crystal  symmetry  system  theory  remark  result
a free-standing (100) film of 6 cation layers cut from polar orthorhombic (Pca21) HfO2  -  polar axis c, with 2 H2O taken up on each face per 25 Å² cell  HSE06 on r2SCAN+rVV10 geometries  not checked against measurements; sensitive to the arrangement of H; the k-mesh can miss a band edge  χ (bulk CBM, two-surface average) 0.81 eV
gas-phase reaction e + SiHBrI → SiHI + Br⁺ + 2e  -  -  r2SCAN-D4//ωB97X-D3(BJ)  not checked against measurements  thermochemical onset at 0 K 14.78 eV
polar orthorhombic (Pca21) HfO2 with Ce on 12.5% of the cation sites  -  (111) film at 0% biaxial strain, one quasi-random Hf28Ce4O64 cell  r2SCAN+rVV10  -  density 9.994 g cm⁻³; effective polar optical phonon frequency 293 cm^-1
the gas-phase dissociative electron attachment e⁻ + PH2F → PHF⁻ + H  -  -  B2GP-PLYP-D3(BJ)//ωB97X-D3(BJ)  not checked against measurements  thermochemical onset at 0 K 2.30 eV
the reaction Al(CH3)2Cl* + CoCl2* → Al(CH3)2Cl2* + CoCl* on Al/Co-terminated CoAl(110)  -  -  RPBE//rev-vdW-DF2  this method puts whole depositions too far uphill; a bond is so stretched that an adsorbate may be little more than its pieces; a pose with a barely broken bond is lower; the program warned about an electronic state  ΔE of reaction with adsorbates at infinite separation -0.79 eV
4H-silicon carbide  P6_3mc, No. 186  interstitial boron atom (B(i)), net spin 1 μB at charge 0 and 0 μB at charge -1  HSE06  one charge is never the lowest (negative U)  offset ΔQ of the potential energy curve minima for charge states 0 and -1 2.04 amu^½ Å; max. atomic displacement, 0/-1 0.34 angstrom
the gas-phase protolysis CoCl2 + N2H4 → Co(NH2NH)Cl + HCl  -  -  r2SCAN-D4//ωB97X-D3(BJ)  the same calculation in ωB97M-V missed its lab check on transition metals' reaction enthalpies  ΔrH(298 K) 55.1 kJ mol⁻¹
AlN(0001) with 75% of the surface Al atoms bearing NH2 and 25% bearing NH3  -  reaction Ru(acac)2(CO)2 → Ru(acac)2(CO)* + CO (Ru(acac)2(CO)2 = bis(acetylacetonato)dicarbonylruthenium), 1.00 nm² cell, gas at 10 Pa  transition-state theory on r2SCAN+rVV10  this method missed its lab check on sticking probabilities; crowded by its periodic images; the polar slab has an unscreened field; with estimated vibrations  log10 of the prefactor of the reaction from the adsorbed state in s⁻¹ at 250 °C 11.1; log10 of the surface reaction rate constant relative to the adsorbed state, k in s⁻¹, T = 250 °C -9.7
PF2 adsorbate on Ru/Si-terminated RuSi(110) in the CsCl structure  -  -  rev-vdW-DF2  -  minimum bond length from adsorbed-species phosphorus to surface ruthenium 2.29 angstrom; intra-adsorbate F–P bond length 1.60 angstrom
Na + Y system (two neutral atoms in free space)  -  lowest electronic state found  scalar-relativistic r2SCAN  -  E(next) − E(lowest) for the electron configurations found at R = 1.2 Å 0.63 eV; E(next) − E(lowest) for the electron configurations found at R = 1.3 Å 0.23 eV; E(next) − E(lowest) for the electron configurations found at R = 1.4 Å 0.06 eV; E(next) − E(lowest) for the electron configurations found at R = 1.5 Å 0.02 eV; E(next) − E(lowest) for the electron configurations found at R = 1.6 Å 0.21 eV; E(next) − E(lowest) for the electron configurations found at R = 1.8 Å 0.50 eV
CH3CH2CH adsorbate on the Si termination of hexagonal MoSi2(10-11)  -  -  r2SCAN+rVV10//rev-vdW-DF2  the same calculation in rev-vdW-DF2 missed its lab check  formation energy referenced to gas-phase CH4 and H2 1.66 eV
(101)-oriented α-cristobalite SiO2 with a single-silanol surface concentration of 4.9 × 10¹⁴ cm⁻²  -  O atom (in CH3O3S; bonded to S) of the adsorbed product of the step OH* + MeSO3H → O3SMe* + H2O, coverage 0.61 per nm²  r2SCAN ΔSCF on r2SCAN+rVV10 geometries  not checked against measurements; the product may have lower forms  O 1s BE shift (ref. S-bonded O in MeSO3H gas) -0.18 eV; initial-state part of the O 1s shift (relative to O bonded to S in gaseous MeSO3H) 0.61 eV; final-state (screening) part of the O 1s shift (relative to O bonded to S in gaseous MeSO3H) -0.79 eV